Simulation summary

Formula	Case	Theory	Remark	Result
methyl-functionalized amorphous SiO$_{2}$ (model of SiOCH) with 2.8 Si-CH$_{3}$/nm² and 1.4 OH/nm²	reaction O-H* + Ru(tmm)(CO)3 → O-Ru(CO)3(tmm·H)* (Ru(tmm)(CO)3 = tricarbonyl(trimethylenemethane)ruthenium) at a full inhibitor layer of 1,3-dimethylimidazol-2-ylidene (bound by IMe + H* → C5H9N2*; 0.7 per nm²), 1.45 nm² supercell	rev-vdW-DF2//r2SCAN+rVV10	not checked against measurements; from a constrained structure, not a true saddle; one patch of a glass that a learned potential made; the slab may have a lower form; the true top may be higher	E$_{TS}$ relative to the separated reactants 0.52 eV; E$_{a}$ from the adsorbed state 0.99 eV; shift of the transition-state energy by the inhibitor, inhibited less uninhibited surface, each at its best site 0.05 eV
a-Si$_{3}$N$_{4}$ with 4.3 NH$_{2}$/nm² and 4.3 NH/nm²	reaction N-H* + MoCl5 → N-MoCl4* + HCl at a full inhibitor layer of 1,2-ethanedithiol (bound by ethanedithiol + NH2* → C2H5S2* + NH3; 3.4 per nm²), 1.16 nm² supercell	r2SCAN+rVV10	not checked against measurements; its edge-sharing tetrahedra may be unusually reactive; one patch of a glass that a learned potential made; the reference layer relaxed to a lower form; the slab has a lower form	E$_{TS}$ relative to the separated reactants 1.22 eV; E$_{a}$ from the adsorbed state 2.29 eV; shift of the transition-state energy by the inhibitor, inhibited less uninhibited surface, each at its best site 2.22 eV; reaction energy from the separated reactants to the adsorbed products 0.05 eV; reaction energy from the separated reactants to the separated products -0.10 eV
amorphous Al2O3 with 7.2 OH per nm²	reaction MoCl5 → MoCl4* + Cl* at a full inhibitor layer of butylsilane (bound by SiH3(nBu) + H* → SiC4H11* + H2; 2.7 per nm²), less one molecule per cell,, 1.11 nm² cell	r2SCAN+rVV10	not checked against measurements; from a constrained structure, not a true saddle; one patch of a glass that a learned potential made; the constraint may raise the top; the slab has a lower form	E$_{TS}$ relative to the separated reactants -0.88 eV; E$_{a}$ from the adsorbed state 0.39 eV; shift of the transition-state energy by the inhibitor, inhibited less uninhibited surface, each at its best site 0.88 eV
bare Ru(0001)	reaction [C6H13S]* + HfCl4 → Cl* + [C6H13S]HfCl3 at a full inhibitor layer of hexanethiol (bound by HexSH → C6H13S* + ½ H2; 5.7 per nm²), 1.57 nm² cell	r2SCAN+rVV10	not checked against measurements; from a constrained structure, not a true saddle; the top may be a constrained point on the way into the layer	E$_{TS}$ relative to the separated reactants 2.20 eV
bare (110) face of tungsten	reaction [CH3S]* + MoCl5 → Cl* + [CH3S]MoCl4* at a full inhibitor layer of methanethiol (bound by MeSH → CH3S* + ½ H2; 8.1 per nm²), 1.48 nm² supercell	r2SCAN+rVV10	not checked against measurements; a lower path may exist; from a constrained structure, not a true saddle	E$_{TS}$ relative to the separated reactants -0.09 eV